With BEEF-vdW, we obtain for MgNd₂TiO₆ (space group P2₁/c) a net magnetic moment μ of 0.60 μ_B/atom. With HSE12, we obtain for CdCN2 (space group R-3m) a calculated largest energy gap near the Fermi level of 4.065 eV and a calculated energy gap between occupied and unoccupied states of 4.065 eV. With PBEsol+DMFT, we obtain for a neutral O vacancy (site 5 of 5) in NiSe2V2O10 (space group P-1) (30-atom cell) a largest screened d-shell local moment in the paramagnetic phase of 1.871 Bohr magnetons and a largest instantaneous d-shell magnetic moment of 1.916 Bohr magnetons. With r2SCAN meta-GGA, we obtain for a (001)-oriented surface of MgTi₄O₈ (space group F4̄3m) (8.4 Å film) a γ_surf of 0.78 J/m^2. Calculations on a (010)-oriented surface of Rb₂LiVS₄ (space group Fddd) (9.8 Å film) with r2SCAN meta-GGA yield a γ_surf of 0.27 J/m^2. With DFT (PBEsol), we obtain for V₁₂MoW (space group P1̄) a DOS near EF (about ±0.4 eV) of 1.415 states/eV per atom and an E_mix (ref. V₆Mo and V₆W, both C2/m) of 0.158 meV/atom. With r2SCAN meta-GGA, we obtain for a slab model of the (112̄0) surface of AuBi₂As (about 10 Å thick (on the ordered crystal's own axes), with Ni for the outermost Au) a work function φ of 4.48 eV. Calculations on a (112̄0)-oriented surface of Pb₃Sn₂S₂Se₃ (space group R3m) (8.4 Å film) with PET-MAD-S 1.6 (machine-learned potential) (remark: doubtful: the cells may differ in a second way, such as a distortion that only some of them made, so their differences needn't come from the stated change) yield a γ_surf of 0.22 J/m^2.